First-principles data

compound; system; method; remark; E(+2/0) − EV in terms of the 4H-SiC valence band edge [eV]
C dangling bond (backed by three Si, a C adatom over a second-layer C) with added H near the interface of SiO2 on the polar faces of 4H-SiC; 0.4 Å into the a-SiO₂ from interface 1, (0001) Si face of 4H-SiC in contact with SiO₂; TASK; "one site in one model; a lower structure may be missing; the defect moves or rebonds away from this site; the same calculation in HSE06 missed its lab check"; 0.11